Simulation summary

1. amorphous SiO2 with a surface OH density of 4.1 nm⁻², band of the Si-O stretch of OH bonded to Si (mixed with the bend of OH bonded to Si; the higher in wavenumber of 2 such; one mode per cell) at the reacting site after the step O-H* + SiMe3Cl → O-SiMe3* + HCl, cell covering 1.5 square nanometres: PBEsol (remark: not checked against measurements; one small patch, and a learned potential made the glass; the product may have lower forms) infrared intensity (per cell, field normal to the surface) 96 km/mol